DFT results

Within r2SCAN+rVV10, tetragonal thorium oxysulfide (space group P4/nmm, no. 129) (remark: without LO-TO splitting) is found to have a highest-frequency Γ mode without LO–TO splitting of 489 cm⁻¹.

Within DFT (LDA), Zr7Sn (space group P4/mmm) is found to have an atomic volume of 21.4 Å³/atom.